wurtzite aluminum nitride, B–Hf complex (B<sub>Al</sub>–Hf<sub>Al</sub>), charge state -1 by r2SCAN (remark: such values missed their lab check, which had only other elements; the ground state's spin is unsure) → initial-state Al 2p binding-energy shift from the perfect crystal (one atom 4.5 Å from the defect's centre) -1.04 eV, initial-state Al 2p binding-energy shift from the perfect crystal (one atom 5.0 Å from the defect's centre) -1.06 eV